With HSE06, we obtain for a Bi_Si center in O-Si glass (33.3 at.% Si, balance O) (average over sites) (remark: this method missed its lab check; a learned potential made the glass; HSE06 spreads holes too much in silica) a vertical level above valence band (charge -1 to 0) of 1.72 eV, a vertical level below conduction band (charge -1 to 0) of 5.76 eV, a vertical level above valence band (charge -2 to -1) of 5.87 eV and a vertical level below conduction band (charge -2 to -1) of 1.63 eV.

With r2SCAN+rVV10, we obtain for ZnInOx glass (Zn:In = 54:46) (remark: a learned potential made the glass) a harmonic heat capacity (500 K) of 0.474 J/(g K) and a harmonic heat capacity (600 K) of 0.486 J/(g K).

With r2SCAN with HSE06's shift, we obtain for amorphous Zr56Nb26Hf18 oxide (remark: a learned potential made the glass) a computed Tauc gap of 4.422 eV and a refractive index at 633 nm of 2.211.

Calculations on Ti₀.₄₈Ta₀.₂₅Hf₀.₀₇Te₀.₂O₂.₁₂ glass with r2SCAN+rVV10 (remark: a learned potential made the glass) yield a harmonic heat capacity (500 K) of 0.491 J/(g K) and a harmonic heat capacity (600 K) of 0.509 J/(g K).

Calculations on hafnium zirconium oxynitride glass (Zr/(Hf+Zr) = 0.14, N/(N+O) = 0.06) with r2SCAN+rVV10 (remark: a learned potential made the glass) yield a density of 8.951 g/cm³, a Young's modulus of 150.741 GPa, a mean coordination of the cations of 6.373, a mean bond length of 2.113 Å and a formation energy of -3.576 eV/atom.

Calculations on silicon aluminum oxynitride glass (Al/(Si+Al) = 0.34, N/(N+O) = 0.6) with r2SCAN+rVV10 (remark: a learned potential made the glass) yield a Cahill-Pohl minimum thermal conductivity at 300 K of 1.5 W/(m K), a Cahill-Pohl minimum thermal conductivity at high temperature of 2.1 W/(m K), a longitudinal speed of sound of 8.99 km/s and a transverse speed of sound of 5.13 km/s.

Calculations on Fe₀.₇₂B₀.₂₃Al₀.₀₅ glass with r²SCAN (remark: a learned potential made the glass) yield a density of 7.02 g/cm³.

Calculations on Mo₀.₅₄B₀.₃Ti₀.₁W₀.₀₆ glass with r²SCAN (remark: a learned potential made the glass; not converged) yield a thermopower at 300 K of -0.3 μV/K.

With r2SCAN with HSE06's shift, we obtain for amorphous Ta50Zr30La20 oxide (remark: a learned potential made the glass) a computed Tauc gap of 4.839 eV and a refractive index at 633 nm of 2.124.

With r2SCAN with HSE06's shift, we obtain for Si₀.₇₇Zr₀.₁₄B₀.₀₉O₁.₉₆ glass (remark: a learned potential made the glass) a computed Tauc gap of 6.216 eV and a refractive index at 633 nm of 1.545.

Calculations on Ta₀.₅N₀.₂₈B₀.₂₂ glass with r²SCAN (remark: a learned potential made the glass) yield a harmonic heat capacity (100 K) of 0.0998 J/(g K), a harmonic heat capacity (150 K) of 0.135 J/(g K), a harmonic heat capacity (200 K) of 0.162 J/(g K), a harmonic heat capacity (250 K) of 0.183 J/(g K), a harmonic heat capacity (300 K) of 0.199 J/(g K) and a harmonic heat capacity (400 K) of 0.219 J/(g K).

Calculations on Mg₀.₃₈Al₀.₃₁Si₀.₂Na₀.₁₁O₁.₃ glass with r2SCAN+rVV10 (remark: a learned potential made the glass) yield a density of 2.79 g/cm³.

Calculations on Co₀.₇B₀.₂₅Ga₀.₀₅ glass with r²SCAN (remark: a learned potential made the glass) yield a density of 8.20 g/cm³.

Calculations on amorphous Al59Li34Si7 oxide with r2SCAN+rVV10 (remark: a learned potential made the glass) yield a density of 2.635 g/cm³, a Young's modulus of 111.220 GPa, a mean coordination of the cations of 4.089, a mean bond length of 1.840 Å and a formation energy of -2.994 eV/atom.

Calculations on Ti₀.₈₈Mg₀.₁₂O₁.₈₈ glass with r2SCAN+rVV10 (remark: a learned potential made the glass) yield an electronic dielectric constant of 5.41 and a static dielectric constant of 29.0.

Calculations on Ge₀.₄₈Te₀.₃₄Se₀.₁₈ glass with r2SCAN+rVV10 (remark: a learned potential made the glass) yield a density of 5.24 g/cm³.

With r2SCAN+rVV10, we obtain for amorphous Si74Al26 oxynitride with 8% N (remark: a learned potential made the glass) a harmonic heat capacity (500 K) of 0.979 J/(g K) and a harmonic heat capacity (600 K) of 1.04 J/(g K).

With r²SCAN, we obtain for Ni₀.₄₈B₀.₂₉P₀.₂₃ glass (remark: a learned potential made the glass) a Kubo-Greenwood resistivity at 300 K of 210 μΩ cm.

With HSE06, we obtain for a Pt_Zr center in O-Zr glass (33.3 at.% Zr, balance O) (average over sites) (remark: this method missed its lab check; a learned potential made the glass) a vertical level above valence band (charge +1 to 0) of 1.98 eV, a vertical level below conduction band (charge +1 to 0) of 3.23 eV, a vertical level above valence band (charge 0 to +1) of 0.16 eV, a vertical level below conduction band (charge 0 to +1) of 5.06 eV, a vertical level above valence band (charge 0 to -1) of 4.59 eV and a vertical level below conduction band (charge 0 to -1) of 0.62 eV.

Calculations on aluminum silicon oxynitride glass (Si/(Al+Si) = 0.5, N/(N+O) = 0.27) with r²SCAN (remark: a learned potential made the glass) yield a computed gap with tail states of 3.651 eV.

Calculations on Si₀.₅₂Al₀.₂₈P₀.₂O₁.₉₆ glass with r2SCAN+rVV10 (remark: a learned potential made the glass) yield an electronic dielectric constant of 2.19 and a static dielectric constant of 4.25.

With r2SCAN+rVV10, we obtain for amorphous Si66Na34 oxide (remark: a learned potential made the glass) an electronic dielectric constant of 2.20 and a static dielectric constant of 5.59.

With r²SCAN, we obtain for amorphous W78Al22 (remark: a learned potential made the glass; some cells are partly ordered; this method failed its lab check) a total thermal conductivity at 300 K of 4.80 W/(m K), an electronic thermal conductivity at 300 K of 4.30 W/(m K) and a vibrational thermal conductivity at 300 K of 0.50 W/(m K).

With HSE06, we obtain for a Cl_O center in O-Sn glass (33.3 at.% Sn, balance O) (site average at EF = Ev, μ values from the Cl₂ and O₂ molecules) (remark: this method failed its lab check; a learned potential made the glass) a formation energy (charge +1) of -0.53 eV.